At the rev-vdW-DF2 level, monoclinic Al1 As2 B1 Ga1 In1 Sb2 (space group Pm) (remark: doubtful: it includes the strain energy of another functional's geometry) shows a ΔH_mix relative to AlInGaBAs4 (Pm) and AlInGaBSb4 (Pm) of 22.45 meV atom⁻¹.